Computed values

Calculations on a C atom (in C3H8ClOSi; bonded to 2 H, C and Si) of the adsorbed product of the step O-Si(nPr)Cl2* + H2O → O-Si(nPr)Cl(OH)* + HCl (earlier: Si(nPr)Cl3 binds at O-H and loses Cl as HCl) on hydroxylated α-cristobalite SiO2(101) (single silanols, 4.9 OH/nm²) (adsorbed at a surface density of 0.61 × 10¹⁴ per cm²) with r2SCAN ΔSCF on r2SCAN+rVV10 geometries (remark: not checked against measurements; the product may have lower forms) yield a core-level C 1s binding-energy shift (relative to C bonded to 2 H, C and Si in gaseous Si(nPr)Cl3) of -0.67 eV, an initial-state part of the C 1s shift (relative to C bonded to 2 H, C and Si in gaseous Si(nPr)Cl3) of -0.23 eV and a final-state (screening) part of the C 1s shift (relative to C bonded to 2 H, C and Si in gaseous Si(nPr)Cl3) of -0.44 eV.
Calculations on a C atom (in CH3Al; bonded to 3 H and Al) of reacted AlMe2Cl (split into CH3Al (on Ru), CH3 (on Ru) and Cl (on Ru)) on clean Ru(0001) (adsorbed at a surface density of 0.99 × 10¹⁴ per cm²) with r2SCAN ΔSCF on r2SCAN+rVV10 geometries (remark: not checked against measurements; other products may be lower) yield a core-level C 1s binding-energy shift (relative to C bonded to 3 H and Al in gaseous AlMe2Cl, after adding the adsorbate-free surface's work function) of -1.46 eV, an initial-state part of the C 1s shift (relative to C bonded to 3 H and Al in gaseous AlMe2Cl, after adding the adsorbate-free surface's work function) of 0.56 eV and a final-state (screening) part of the C 1s shift (relative to C bonded to 3 H and Al in gaseous AlMe2Cl, after adding the adsorbate-free surface's work function) of -2.02 eV.
With r2SCAN ΔSCF on r2SCAN+rVV10 geometries, we obtain for a C atom (in C6H17HfN2; bonded to 3 H and C; one of 2 alike) of the adsorbed product of the step O-Hf(NEtMe)3* → O-HfH(NEtMe)2* + MeN=CHMe (earlier: Hf(NEtMe)4 binds at O-H and loses NEtMe as HNEtMe) on OH-terminated m-HfO2(-111) (terminal OH: 2.3 nm⁻², bridging OH: 2.3 nm⁻²) (adsorbed at a surface density of 0.76 × 10¹⁴ per cm²) (remark: not checked against measurements; the product may have lower forms) a core-level C 1s binding-energy shift (relative to C bonded to 3 H and C in gaseous Hf(NEtMe)4) of -0.13 eV, an initial-state part of the C 1s shift (relative to C bonded to 3 H and C in gaseous Hf(NEtMe)4) of 0.54 eV and a final-state (screening) part of the C 1s shift (relative to C bonded to 3 H and C in gaseous Hf(NEtMe)4) of -0.67 eV.